Within PBE, Hf2ZrN2 in R-3m is found to have a DOS within ~0.2 eV of E_F of 0.370 states/eV per atom. Within BLYP, Ti3NiSi8 in Pm-3m (remark: doubtful: it includes the strain energy of another functional's geometry) is found to have a ΔH_f of 0.0 eV/atom. Within LDA, CdSnI4 in C2/m (remark: without LO-TO splitting) is found to have an ω_max(Γ) of 146 cm-1. Within PBEsol, wurtzite MgTe in P63mc (+1% uniaxial strain along [1-100]) is found to have a m_e* of 0.17 m₀. ordered PdGe0.5Si0.5 in P2_1 (+1.5% isotropic strain within the (100) plane) was studied in PBEsol, where its longest Pd bond length in the first coordination shell equals 3.255 Å and its lattice strain perpendicular to the (100) planes equals -1.590 %. FeBr3 in P63/mcm (on the lattice of FeCl3) was studied in r2SCAN, where its magnetic moment per atom equals 1.1 μ_B/atom. ordered Cd0.5Hg0.5Te in P3m1 was studied in Stillinger-Weber (force field), where its lowest optical phonon frequency at Γ (imaginary shown as negative) equals 45.37 cm-1. Within PBE, ordered Zr0.5Ti0.5N in P2/m is found to have a cell length a of 5.426 Å, a unit cell dimension b of 3.137 Å, a c-axis lattice parameter of 10.40 Å, a mass per unit volume of 6.363 g/cm³, a mean nearest-neighbour distance of 2.190 Å and an angle β between the conventional lattice vectors a and c of 99.95 degrees. Within mBJ, LuYO3 in P3m1 is found to have a hole conductivity effective mass (directional harmonic mean) of 1.070 m₀. PbGeO2 in P4/nmm was studied in rev-vdW-DF2, where its mean atomic volume equals 18 Å³/atom. YAl3O6 in C2/m (-3.6% biaxial strain in the (001) plane) was studied in PBE, where its mean atomic volume equals 11 Å³/atom. Pb2TiRuO6 in Pmm2 (-0.8% isotropic strain within the (001) plane) was studied in r2SCAN, where its largest atomic spin magnetic moment equals 1.095 μB. Within PBE, CdZnO2 in P3m1 (-1% biaxial strain in the (0001) plane) is found to have a mean atomic volume of 14 Å³/atom. In2AlGaN4 in Pm was studied in HSE06@PBE, where its theoretical minimum direct band gap equals 1.682 eV. Within AM05, LaAlGa2O6 in R3 is found to have a mean atomic volume of 11 Å³/atom. ordered CdS0.5Se0.5 in P-4m2 was studied in PBE, where its mean atomic volume equals 28 Å³/atom. Within HSE06+D3(BJ), Sc3InGa2N6 in Cm is found to have a theoretical E_g of 2.6 eV. Within MACE-MPA-0 (machine-learned potential), Zr2TiPdSi4 in Pm (+3% uniaxial strain along [001]) is found to have a strain energy per atom of 4.094 meV/atom and an applied uniaxial stress (σ > 0 for tension) of 2.698 GPa. Within PBE, CuSbS2 in R3m (constrained to the CuSbSe2 lattice) is found to have a theoretical E_g of 0.3 eV. In experiments on unstrained CuSbS2 (phase not stated), the band gap is 1.55 eV (300 K, indirect, optical absorption). NbO in Pm-3m was studied in MACE-MPA-0 (machine-learned potential), where its VRH shear modulus G equals 95.95 GPa, its Young's modulus E in the Hill approximation equals 254.8 GPa, its elastic stiffness constant C11 equals 457.4 GPa, its elastic stiffness constant C12 equals 141.0 GPa, its elastic stiffness constant C44 equals 67.83 GPa and its VRH Poisson's ratio equals 0.328. MnFeCo2Pt2Ni2 in P4/mmm was studied in r2SCAN (remark: doubtful: it relaxed to a cell whose proportions differ from the given one's by over 8%), where its magnetic moment per atom equals 1.6 μ_B/atom. Within PBEsol, SrSi2 in P4132 is found to have a VRH shear modulus G of 31.88 GPa, a Young's modulus E in the Hill approximation of 81.87 GPa, a relative energy vs. the P4332 polymorph of 0.00 meV/atom, a VRH Poisson's ratio of 0.284, a longitudinal acoustic velocity (polycrystalline average) of 5.504 km/s and a shear sound speed (polycrystalline) of 3.022 km/s. Within PBEsol, Ir2Si in P6_3/mmc is found to have a DOS within ~0.2 eV of E_F of 0.479 states/eV per atom. Ti3SiO8 in C2/m (-2% isotropic strain within the (001) plane) was studied in rigid-ion Morse (force field), where its mean atomic volume equals 10 Å³/atom.